According to PET-MAD-S 1.6 (machine-learned potential), trigonal Ga$_5$AlP$_4$As$_2$ in P3m1, #156 has a polycrystalline shear modulus in the Voigt-Reuss-Hill approximation of 46.88 GPa, a modulus of elasticity (Hill average) of 116.4 GPa, an elastic modulus C$_{11}$ of 142.8 GPa, an elastic modulus C$_{12}$ of 48.73 GPa, an elastic modulus C$_{13}$ of 30.49 GPa and an elastic modulus C$_{33}$ of 169.9 GPa. At the PBE level, Ge substituting for Bi (site 1 of 2) in ScBi2AlO6 in R3 (1 in 6) shows a theoretical maximum gap around the Fermi energy of 1.506 eV and a theoretical energy gap between occupied and unoccupied states of 0.290 eV.